Calculated properties

C2H4* on Rh(211) (simulation cell of 1.07 nm² in the surface plane) was studied in RPBE//rev-vdW-DF2 (remark: a forced packing, past saturation), where its E_ads per adsorbate at 7.5 nm⁻² (average, negative = bound) equals 0.22 eV. NO* on Ru(0001) (simulation cell of 1.02 nm² in the surface plane) was studied in r2SCAN+rVV10//rev-vdW-DF2, where its E_ads per adsorbate at 1.0 nm⁻² (average, negative = bound) equals -2.90 eV, its E_ads per adsorbate at 3.9 nm⁻² (average, negative = bound) equals -2.80 eV, its E_ads per adsorbate at 7.9 nm⁻² (average, negative = bound) equals -2.70 eV, its E_ads per adsorbate at 9.8 nm⁻² (average, negative = bound) equals -2.67 eV, its E_ads per adsorbate at 11.8 nm⁻² (average, negative = bound) equals -2.64 eV and its E_ads per adsorbate at 13.8 nm⁻² (average, negative = bound) equals -2.52 eV. an adlayer of 1,5-cyclooctadiene on the Ir(111) surface (1.03 nm² cell, cod: 1,5-cyclooctadiene) was studied in optB88-vdW//rev-vdW-DF2 (remark: not checked against measurements), where its E_ads per adsorbate at 1.0 nm⁻² (average, negative = bound) equals -1.96 eV, its E_ads per adsorbate at 1.9 nm⁻² (average, negative = bound) equals -1.84 eV, its E_ads per adsorbate at 2.9 nm⁻² (average, negative = bound) equals -1.90 eV and its E_ads per adsorbate at 3.9 nm⁻² (average, negative = bound) equals -1.54 eV. a layer of surface-bound PF3 on a (110) slab of tetragonal MoSi2 terminated by both Mo and Si atoms (simulation cell of 1.25 nm² in the surface plane) was studied in optB88-vdW//rev-vdW-DF2 (remark: not checked against measurements), where its E_ads per adsorbate at 0.8 nm⁻² (average, negative = bound) equals -1.74 eV, its E_ads per adsorbate at 1.6 nm⁻² (average, negative = bound) equals -1.77 eV, its E_ads per adsorbate at 2.4 nm⁻² (average, negative = bound) equals -1.79 eV, its E_ads per adsorbate at 3.2 nm⁻² (average, negative = bound) equals -1.79 eV, its E_ads per adsorbate at 4.0 nm⁻² (average, negative = bound) equals -1.78 eV and its E_ads per adsorbate at 4.8 nm⁻² (average, negative = bound) equals -1.80 eV.